Simulation summary

8-cation-layer unsupported (100) slab of anatase TiO2 (space group I41/amd), 2×1 surface unit cell, area 72 Å², H2O adsorbed on both sides, 7 on each
functional: r2SCAN on r2SCAN+rVV10 geometries
remark: not checked against measurements; these methods wrongly put other TiO2 phases below rutile
E_rel (refs. bulk P42/mnm rutile and free H2O, 0 K): -197.0 meV per cation
ΔE_bulk of the parent crystal vs. rutile (P42/mnm): -42.5 meV per cation